Within TASK on r2SCAN+rVV10 geometries, N-substituted 2H-WSe2 (P63/mmc, 1% of Se replaced, N_N = 3.2×10²⁰ cm⁻³) (bulk layered host at its undoped r2SCAN+rVV10 lattice constants, regularly spaced neutral dopants, without spin-orbit effects) (remark: not checked against measurements; its carriers are neither clearly free nor bound; the valence band edge is ill-defined) is found to have a theoretical mean energy of the minority-spin impurity band in the gap (above the valence band edge) of 0.14 eV, a theoretical bottom of the minority-spin impurity band in the gap (above the valence band edge) of 0.11 eV, a theoretical top of the minority-spin impurity band in the gap (above the valence band edge) of 0.21 eV, a filling of the minority-spin impurity band in the gap of 10 %, a share on N of the minority-spin impurity band in the gap of 11 % and a share on N's neighbors of the minority-spin impurity band in the gap of 14 %.
Within r2SCAN meta-GGA, O-doped AlSb (F-43m, 5.4×10²⁰ cm⁻³, 3.12% of Sb sites substituted) (periodic array of neutral dopants, undoped r2SCAN+rVV10 lattice, site symmetry 3m, no SOC) (remark: not checked against measurements) is found to have a theoretical mean energy of the minority-spin impurity band in the gap (above the valence band edge) of 0.99 eV, a theoretical bottom of the minority-spin impurity band in the gap (above the valence band edge) of 0.56 eV, a theoretical top of the minority-spin impurity band in the gap (above the valence band edge) of 1.12 eV, a filling of the minority-spin impurity band in the gap of 1 %, a share on O of the minority-spin impurity band in the gap of 8 % and a share on O's neighbors of the minority-spin impurity band in the gap of 23 %.
Within TASK on r2SCAN+rVV10 geometries, HfS2 (P-3m1) with V replacing 2.08% of the Hf atoms, i.e. 3.1×10²⁰ V atoms per cm³ (bulk layered host at its undoped r2SCAN+rVV10 lattice constants, regularly spaced neutral dopants, without spin-orbit effects) (remark: not checked against measurements) is found to have a theoretical mean energy of the minority-spin impurity band in the gap (above the valence band edge) of 1.75 eV, a theoretical bottom of the minority-spin impurity band in the gap (above the valence band edge) of 1.70 eV, a theoretical top of the minority-spin impurity band in the gap (above the valence band edge) of 1.80 eV, a filling of the minority-spin impurity band in the gap of 0.0 %, a share on V of the minority-spin impurity band in the gap of 78 % and a share on V's neighbors of the minority-spin impurity band in the gap of 8 %.
hexagonal SiC (4H, P6₃mc) containing 3.8×10²⁰ Al atoms/cm³ in place of 0.781% of the C atoms (dopants: neutral and periodic, site: quasi-cubic, neighbors: 4 Si, lattice: undoped r2SCAN, site symmetry: 3m, SOC: off) was studied in LAK on r2SCAN geometries (remark: not checked against measurements; another form is close in energy, and other methods may prefer it), where its theoretical mean energy of the minority-spin impurity band in the gap (above the valence band edge) equals 1.27 eV, its theoretical bottom of the minority-spin impurity band in the gap (above the valence band edge) equals 1.04 eV, its theoretical top of the minority-spin impurity band in the gap (above the valence band edge) equals 1.57 eV, its filling of the minority-spin impurity band in the gap equals 67 %, its share on Al of the minority-spin impurity band in the gap equals 21 % and its share on Al's neighbors of the minority-spin impurity band in the gap equals 32 %.
Within r2SCAN meta-GGA, Sb-doped ZnSe (F-43m, 6.9×10²⁰ cm⁻³, 3.12% of Se sites substituted) (periodic doping, neutral charge state, lattice vectors held at pristine r2SCAN values, -43m symmetry at the dopant, SOC off) (remark: not checked against measurements; another form is close in energy, and other methods may prefer it; its carriers are neither clearly free nor bound; the valence band edge is ill-defined) is found to have a theoretical mean energy of the minority-spin impurity band in the gap (above the valence band edge) of 0.29 eV, a theoretical bottom of the minority-spin impurity band in the gap (above the valence band edge) of 0.09 eV, a theoretical top of the minority-spin impurity band in the gap (above the valence band edge) of 0.46 eV, a filling of the minority-spin impurity band in the gap of 67 %, a share on Sb of the minority-spin impurity band in the gap of 37 % and a share on Sb's neighbors of the minority-spin impurity band in the gap of 17 %.
Within r2SCAN meta-GGA, C-doped AlAs (F-43m, 3.4×10²⁰ cm⁻³, 1.56% of Al sites substituted) (without spin-orbit coupling, periodic arrangement of neutral dopant atoms, undoped bulk r2SCAN cell dimensions) (remark: not checked against measurements) is found to have a theoretical mean energy of the minority-spin impurity band in the gap (above the valence band edge) of 1.36 eV, a theoretical bottom of the minority-spin impurity band in the gap (above the valence band edge) of 1.05 eV, a theoretical top of the minority-spin impurity band in the gap (above the valence band edge) of 1.45 eV, a filling of the minority-spin impurity band in the gap of 17 %, a share on C of the minority-spin impurity band in the gap of 23 % and a share on C's neighbors of the minority-spin impurity band in the gap of 39 %.